First-principles data

- YHfZn4 in No. 123, at the lattice parameters of YHfCu4: r2SCAN resistivity times mean free path, ρλ (along c) 9.051 10⁻¹⁶ Ω m²
- ScZr3Al2 in P-4m2: PBEsol resistivity times mean free path, ρλ (along c) 24.87 10⁻¹⁶ Ω m²
- Hf4PdGa in I422: r2SCAN resistivity times mean free path, ρλ (along c) 10.58 10⁻¹⁶ Ω m²
- Mg3Y2Hf in P4/mmm: r2SCAN resistivity times mean free path, ρλ (along c) 42.40 10⁻¹⁶ Ω m²
- V2WMo2 in R-3m: r2SCAN resistivity times mean free path, ρλ (along c) 9.716 10⁻¹⁶ Ω m²
- RuNi3Si2 in P4mm: PBEsol resistivity times mean free path, ρλ (along c) 18.14 10⁻¹⁶ Ω m²
- hexagonal HfB2: PBEsol resistivity times mean free path, ρλ (along c) 23.20 10⁻¹⁶ Ω m²
- AgLa2Y in No. 119, at the lattice parameters of MgLa2Y: r2SCAN resistivity times mean free path, ρλ (along c) 12.67 10⁻¹⁶ Ω m²
- Hf2ZrCuN in No. 123, at the lattice parameters of Hf2ZrAgN: r2SCAN resistivity times mean free path, ρλ (along c) 14.74 10⁻¹⁶ Ω m²
- TiTa3C2 in No. 156: PBEsol resistivity times mean free path, ρλ (along c) 13.13 10⁻¹⁶ Ω m²
- TiPtAl2 in No. 123: PBEsol resistivity times mean free path, ρλ (along c) 18.20 10⁻¹⁶ Ω m², Poisson's ratio (Hill average) 0.317, longitudinal speed of sound in a polycrystal 5.344 km/s, transverse speed of sound in a polycrystal 2.767 km/s, elastic Debye temperature 373.6 K
- AlRu in No. 123: r2SCAN resistivity times mean free path, ρλ (along c) 5.546 10⁻¹⁶ Ω m²
- TiCuAl4 in No. 123: PBEsol resistivity times mean free path, ρλ (along c) 15.17 10⁻¹⁶ Ω m²
- InSn in No. 123: r2SCAN resistivity times mean free path, ρλ (along c) 8.541 10⁻¹⁶ Ω m²
- HfGe in No. 194, starting from the wurtzite structure: r2SCAN resistivity times mean free path, ρλ (along c) 34.30 10⁻¹⁶ Ω m², energy relative to the Fm-3m structure 355.7 meV/atom
- ZrTiGe in No. 139: r2SCAN resistivity times mean free path, ρλ (along c) 14.92 10⁻¹⁶ Ω m², energy relative to the P-62m structure 27.14 meV/atom
- CaZrP in No. 129: r2SCAN resistivity times mean free path, ρλ (along c) 485.7 10⁻¹⁶ Ω m²
- Ru3LiSi2 in P4/mmm: r2SCAN resistivity times mean free path, ρλ (along c) 12.58 10⁻¹⁶ Ω m²
- TiNbGe in I4/mmm: r2SCAN resistivity times mean free path, ρλ (along c) 15.74 10⁻¹⁶ Ω m², energy relative to the P-62m structure 46.46 meV/atom
- Sr2Ca in No. 139: PBEsol resistivity times mean free path, ρλ (along c) 22.90 10⁻¹⁶ Ω m²
- ZrNi2Zn3 in No. 191: SOGGA resistivity times mean free path, ρλ (along c) 8.015 10⁻¹⁶ Ω m²
- Sc2N in No. 166: r2SCAN resistivity times mean free path, ρλ (along c) 43.53 10⁻¹⁶ Ω m², energy relative to the P63mc structure 4.61 meV/atom
- In2AgZn in P4mm: r2SCAN resistivity times mean free path, ρλ (along c) 11.10 10⁻¹⁶ Ω m²
- HfZrZn in No. 194: r2SCAN resistivity times mean free path, ρλ (along c) 8.722 10⁻¹⁶ Ω m²